Computed values

We ran PBE0-D3(BJ)//ωB97X-D3(BJ) on the gas-phase dissociative electron attachment e⁻ + P(O)H2 → PH2⁻ + O (remark: not checked against measurements) and found that its thermochemical threshold energy at 0 K is 3.45 eV.
When the gas-phase reaction Mg(tBu)Cl → MgCl + tBu is calculated with CCSD(T)//PBE0-D3(BJ) (remark: not checked against measurements), the bond dissociation enthalpy at 298 K is 207.2 kJ/mol.